1. amorphous Ga2O3, O atom (bonded to 3 Ga at 1.87 to 1.91 Å) (the lower in coupling of 2 such), defect-free, quenched sample 5: HSE06 on r2SCAN geometries (remark: such values missed their lab check; a learned potential made the glass) NQCC C_Q for ¹⁷O 5.67 MHz
2. amorphous oxide with a metal composition of In:Ga:Zn = 2:1:3, O atom (bonded to 4 Zn; 3.69 Å from the defect) at interstitial H (charge +1; as a hydroxyl; nearest metals Zn at 2.3 Å, Zn at 2.5 Å, Zn at 2.5 Å, Zn at 2.6 Å and Ga at 2.8 Å): LAK on r2SCAN geometries (remark: such values missed their lab check; a learned potential made the glass) NQCC C_Q for ¹⁷O -1.48 MHz
3. a-InGaO (In:Ga = 1:2), O atom (bonded to 2 In and 2 Ga; 3.29 Å from the defect) at an O vacancy holding one H (charge -1; as H on metal; the missing O was bonded to 2 In and 1 Ga; nearest metals In at 1.6 Å, Ga at 1.8 Å, In at 2.5 Å, Ga at 3.1 Å and Ga at 3.3 Å): HSE06 on r2SCAN geometries (remark: such values missed their lab check; a learned potential made the glass; metals trap two of the electrons, and in HSE06 such forms are almost never as stable as charge +1) NQCC C_Q for ¹⁷O 1.52 MHz
4. amorphous oxide with a metal composition of In:Ga:Zn = 5:1:6, O atom (bonded to 1 In and 3 Zn; 3.81 Å from the defect) at interstitial H (charge +1; as a hydroxyl; nearest metals Zn at 2.4 Å, Zn at 2.4 Å, In at 2.6 Å, Ga at 2.7 Å and In at 2.9 Å): LAK on r2SCAN geometries (remark: such values missed their lab check; a learned potential made the glass) NQCC C_Q for ¹⁷O 1.76 MHz
5. amorphous oxide with a metal composition of In:Ga:Zn = 1:4:1, O atom (bonded to 2 In and 1 Ga; 3.22 Å from the defect) at an O vacancy with one H 2.6 Å away (charge -1; as H on metal; the missing O was bonded to 1 In and 2 Ga; the metals nearest to the vacant site are Ga at 1.4 Å, In at 1.9 Å, Ga at 2.1 Å, Zn at 3.1 Å and Ga at 3.4 Å): LAK on r2SCAN geometries (remark: such values missed their lab check; a learned potential made the glass; metals trap two of the electrons, and in HSE06 such forms are almost never as stable as charge +1) NQCC C_Q for ¹⁷O 4.56 MHz
6. amorphous In-Ga-Zn oxide (In:Ga:Zn = 2:1:2), O atom (bonded to 1 In and 3 Zn; 3.97 Å from the defect) at an O vacancy holding one H (charge -1; as H on metal; the missing O was bonded to 3 In and 1 Ga; nearest metals Ga at 1.8 Å, In at 2.2 Å, In at 2.4 Å, In at 2.5 Å and Ga at 3.4 Å): r²SCAN (remark: such values missed their lab check; a learned potential made the glass; it may ionize in a larger cell; metals trap two of the electrons, and in HSE06 such forms are almost never as stable as charge +1) NQCC C_Q for ¹⁷O 1.19 MHz, quadrupole asymmetry parameter η 0.83
7. a-InGaO (In:Ga = 2:1), O atom (bonded to 4 In; 3.54 Å from the defect) at interstitial H (charge -1; as H on metal; nearest metals In at 1.8 Å, In at 2.0 Å, In at 2.1 Å, Ga at 3.2 Å and In at 3.5 Å): r²SCAN (remark: such values missed their lab check; a learned potential made the glass; usually not the lowest form at this charge) NQCC C_Q for ¹⁷O 1.79 MHz, quadrupole asymmetry parameter η 0.53
8. amorphous oxide with a metal composition of In:Ga:Zn = 4:1:1, O atom (bonded to 1 In, 1 Ga and 1 Zn; 3.35 Å from the defect) at an O vacancy holding one H (charge +1; as H on metal; the missing O was bonded to 2 In, 1 Ga and 1 Zn; nearest metals Ga at 1.9 Å, In at 2.3 Å, Zn at 2.5 Å, In at 2.7 Å and In at 3.9 Å): LAK on r2SCAN geometries (remark: such values missed their lab check; a learned potential made the glass) NQCC C_Q for ¹⁷O 5.40 MHz
9. a-InGaO (In:Ga = 1:5), O atom (bonded to 3 Ga; to 2 Ga without the defect; 3.30 Å from the defect) at interstitial H (charge -1; as a hydroxyl; nearest metals Ga at 2.3 Å, Ga at 2.5 Å, Ga at 2.6 Å, Ga at 2.7 Å and Ga at 2.9 Å): r²SCAN (remark: such values missed their lab check; a learned potential made the glass; metals trap two of the electrons, and in HSE06 such forms are almost never as stable as charge +1; includes a lasting rearrangement of the glass) NQCC C_Q for ¹⁷O 4.61 MHz, quadrupole asymmetry parameter η 0.73
10. amorphous oxide with a metal composition of In:Ga:Zn = 1:3:2, O atom (bonded to 3 Ga and 1 Zn; 2.65 Å from the defect) at an O vacancy holding two H (charge +2; as one H on metal and a hydroxyl; the missing O was bonded to 1 Ga and 3 Zn; nearest metals Zn at 1.8 Å, Zn at 1.9 Å, Ga at 2.2 Å, Zn at 2.9 Å and Ga at 3.3 Å): LAK on r2SCAN geometries (remark: such values missed their lab check; a learned potential made the glass) NQCC C_Q for ¹⁷O 2.39 MHz
11. amorphous oxide with a metal composition of In:Ga:Zn = 3:1:1, O atom (bonded to 3 In and 1 Zn; 2.66 Å from the defect) at an O vacancy holding one H (charge +1; as H on metal; the missing O was bonded to 4 In; nearest metals In at 2.1 Å, In at 2.3 Å, In at 2.3 Å, In at 2.5 Å and In at 3.1 Å): HSE06 on r2SCAN geometries (remark: such values missed their lab check; a learned potential made the glass) NQCC C_Q for ¹⁷O -1.23 MHz
12. amorphous In-Ga-Zn oxide (In:Ga:Zn = 3:2:1), O atom (bonded to 1 In, 2 Ga and 1 Zn at 1.99 to 2.09 Å), defect-free, quenched sample 8: HSE06 on r2SCAN geometries (remark: such values missed their lab check; a learned potential made the glass) NQCC C_Q for ¹⁷O -2.36 MHz
13. amorphous oxide with a metal composition of In:Ga:Zn = 2:3:1, O atom (bonded to 2 In and 1 Ga; 2.78 Å from the defect) at an O vacancy holding two H (charge +2; as one H on metal and a hydroxyl; the missing O was bonded to 1 In, 2 Ga and 1 Zn; nearest metals Ga at 1.8 Å, Ga at 2.3 Å, In at 2.4 Å, Zn at 2.8 Å and Ga at 3.4 Å): LAK on r2SCAN geometries (remark: such values missed their lab check; a learned potential made the glass) NQCC C_Q for ¹⁷O 4.37 MHz
14. a-InZnO (In:Zn = 1:1), O atom (bonded to 3 In; to 4 In without the defect; 3.93 Å from the defect) at interstitial H (charge -1; as H on metal; nearest metals In at 1.9 Å, In at 2.0 Å, In at 2.6 Å, In at 3.2 Å and In at 3.5 Å): LAK on r2SCAN geometries (remark: such values missed their lab check; a learned potential made the glass; usually not the lowest form at this charge) NQCC C_Q for ¹⁷O 2.92 MHz
15. amorphous oxide with a metal composition of In:Ga:Zn = 3:1:2, O atom (bonded to 2 In and 1 Zn; 3.19 Å from the defect) at an O vacancy holding one H (charge -1; as H on metal; the missing O was bonded to 1 In and 3 Zn; nearest metals Zn at 1.7 Å, Zn at 1.9 Å, In at 2.0 Å, Zn at 2.1 Å and Zn at 3.3 Å): LAK on r2SCAN geometries (remark: such values missed their lab check; a learned potential made the glass; it may ionize in a larger cell; metals trap two of the electrons, and in HSE06 such forms are almost never as stable as charge +1) NQCC C_Q for ¹⁷O 5.10 MHz
16. amorphous InGaZnO4 of low density (5.53 g/cm³), O atom (bonded to 1 Ga and 3 Zn; 3.76 Å from the defect) at interstitial H (charge +1; as a hydroxyl; nearest metals Ga at 2.3 Å, Zn at 2.4 Å, Zn at 2.5 Å, Zn at 2.5 Å and Ga at 2.9 Å): r²SCAN (remark: such values missed their lab check; a learned potential made the glass) NQCC C_Q for ¹⁷O 2.44 MHz, quadrupole asymmetry parameter η 0.58
17. a-GaZnO (Ga:Zn = 1:1), O atom (of a hydroxyl; neighbours Zn at 1.96 Å (which has 5 O), Zn at 2.08 Å (4 O); H at 0.970 Å; 0.97 Å from the defect) at interstitial H (charge -1; as a hydroxyl; nearest metals Ga at 2.5 Å, Zn at 2.6 Å, Zn at 2.8 Å, Zn at 2.8 Å and Ga at 3.1 Å): LAK on r2SCAN geometries (remark: such values missed their lab check; a learned potential made the glass; metals trap two of the electrons; includes a lasting rearrangement of the glass; the sign means little, as η is near 1) NQCC C_Q for ¹⁷O -6.50 MHz, quadrupole asymmetry parameter η 0.99
18. a-GaZnO (Ga:Zn = 1:5), O atom (bonded to 4 Zn at 1.94 to 2.03 Å), pristine structure from quench run 3: r²SCAN (remark: such values missed their lab check; a learned potential made the glass) NQCC C_Q for ¹⁷O 1.98 MHz, quadrupole asymmetry parameter η 0.78
19. amorphous In-Zn oxide (In:Zn = 1:5), O atom (bonded to 4 Zn; 2.71 Å from the defect) at interstitial H (charge +1; as a hydroxyl; nearest metals Zn at 2.2 Å, Zn at 2.3 Å, Zn at 2.5 Å, Zn at 2.8 Å and Zn at 2.9 Å): LAK on r2SCAN geometries (remark: such values missed their lab check; a learned potential made the glass) NQCC C_Q for ¹⁷O -1.91 MHz
20. amorphous In2O3, O atom (bonded to 4 In; 2.74 Å from the defect) at an O vacancy holding two H (charge +2; as one H on metal and a hydroxyl; the missing O was bonded to 4 In; nearest metals In at 2.0 Å, In at 2.3 Å, In at 2.4 Å, In at 2.9 Å and In at 4.0 Å): HSE06 on r2SCAN geometries (remark: such values missed their lab check; a learned potential made the glass) NQCC C_Q for ¹⁷O 1.98 MHz
21. a-InZnO (In:Zn = 5:1), O atom (bonded to 3 In; 1.88 Å from the defect) at interstitial H (charge +1; as a hydroxyl; nearest metals In at 2.6 Å, In at 2.8 Å, In at 2.9 Å, In at 2.9 Å and In at 3.1 Å): r²SCAN (remark: such values missed their lab check; a learned potential made the glass) NQCC C_Q for ¹⁷O 4.00 MHz, quadrupole asymmetry parameter η 0.34
22. a-GaZnO (Ga:Zn = 5:1), O atom (neighbours Ga at 1.87 Å (which has 4 O), Ga at 1.88 Å (4 O), Zn at 1.93 Å (4 O); 2.53 Å from the defect) at an O vacancy (charge 0; the missing O was bonded to 2 Ga and 1 Zn; nearest metals Ga at 1.6 Å, Ga at 1.6 Å, Zn at 2.3 Å, Ga at 2.9 Å and Ga at 3.2 Å): LAK on r2SCAN geometries (remark: such values missed their lab check; a learned potential made the glass) NQCC C_Q for ¹⁷O 5.37 MHz, quadrupole asymmetry parameter η 0.38
23. amorphous oxide with a metal composition of In:Ga:Zn = 1:3:6, O atom (bonded to 1 Ga and 3 Zn; 3.28 Å from the defect) at interstitial H (charge +1; as a hydroxyl; nearest metals Zn at 2.4 Å, Zn at 2.4 Å, Zn at 2.5 Å, In at 2.8 Å and Ga at 2.8 Å): r²SCAN (remark: such values missed their lab check; a learned potential made the glass; includes a lasting rearrangement of the glass) NQCC C_Q for ¹⁷O 2.80 MHz, quadrupole asymmetry parameter η 0.58
24. amorphous oxide with a metal composition of In:Ga:Zn = 10:1:1, O atom (bonded to 2 In, 1 Ga and 1 Zn at 1.84 to 2.27 Å), pristine structure from quench run 5: HSE06 on r2SCAN geometries (remark: such values missed their lab check; a learned potential made the glass) NQCC C_Q for ¹⁷O -3.78 MHz